| Crystal | Symmetry | Method | Result |
|---|---|---|---|
| Ce1 Cl8 Cu1 Rb2 | P-1, #2 | r2SCAN+U+rVV10 | DOS-weighted average of E − E_VBM over occupied Cu 3d states -3.19 eV; Cl 3p PDOS per atom integrated over occupied states 5.5; DOS-weighted average of E − E_VBM over occupied Cl 3p states -1.42 eV |
| CaY3Ir8 | R3m | r²SCAN | density of states at the Fermi energy including spin-orbit interaction 0.75 per eV per atom; atomization energy per atom with SOC 6.26 eV per atom |